DFT results

[rigid-ion Morse (force field)] trigonal Co2MgO3 (P3m1) (remark: not the ground state): G_VRH = 31.98 GPa, Young's modulus E in the Hill approximation = 88.06 GPa, elastic tensor component C11 = 183.4 GPa, elastic tensor component C12 = 95.01 GPa, elastic tensor component C13 = 78.91 GPa, elastic tensor component C33 = 199.7 GPa